DFT results

formula & space group & case & method & remark & isotropic hyperfine parameter a for ²⁷Al [MHz] & axial part b of the aluminum-27 hyperfine interaction (A∥ = A$_{iso}$ + 2b) [MHz] \\
\hline
alpha-Al2O3 & R-3c & F on O's site next to Mg on Al's site, charge +1, spin 1/2, about C1 symmetry, nucleus: Al with 6 O at 1.82 to 2.08 Å, 2.08 Å from the atom with the most spin & r2SCAN on HSE06 geometries & HSE06, which gave the structure, may spread the hole too far; the isotropic part lacks core polarization & -8.42 & 0.59 \\
aluminium nitride (AlN) & - & Sc$_\text{Al}$-Y$_\text{Al}$ pair, charge -1, spin 1/2, about C1 symmetry, nucleus: Al with 4 N at 1.83 to 1.91 Å, 3.13 Å from the atom with the most spin & r2SCAN on HSE06 geometries & the isotropic part lacks core polarization & 20.6 & 0.91 \\